Calculated properties

With HSE06 (partly with r2SCAN force constants) + T-matrix and Boltzmann transport, we obtain for a rhodium-on-aluminum substitution (Rh_Al) in sapphire (Al2O3) (neutral defects at 1e20 cm⁻³) (remark: the same calculation in r2SCAN missed its lab check) an avg. phonon-defect scattering rate (ΔIFC only, f = 2 THz) of 0.19 ns⁻¹, an avg. phonon-defect scattering rate (ΔIFC only, f = 3 THz) of 0.97 ns⁻¹, an avg. phonon-defect scattering rate (ΔIFC only, f = 4 THz) of 3.0 ns⁻¹, an avg. phonon-defect scattering rate (ΔIFC only, f = 6 THz) of 14 ns⁻¹, an avg. phonon-defect scattering rate (ΔIFC only, f = 8 THz) of 30 ns⁻¹ and an avg. phonon-defect scattering rate (ΔIFC only, f = 12 THz) of 72 ns⁻¹. With harmonic transition-state theory on rev-vdW-DF2, we obtain for MoO2Cl2(ads) → MoO2Cl(ads) + Cl(ads) on Mo(110) at a C2H5 precoverage of 3.6 nm⁻² (supercell area of 1.12 nm²) (remark: this method missed its lab check on clean surfaces' barriers; it may split as it lands; no saddle, and the path may rise further; may be too fast, as any rise to the separated fragments isn't counted) a log10 kf(200 °C) in s⁻¹ of 11.2, a log10 kf(300 °C) in s⁻¹ of 11.5 and a log10 kf(400 °C) in s⁻¹ of 11.7.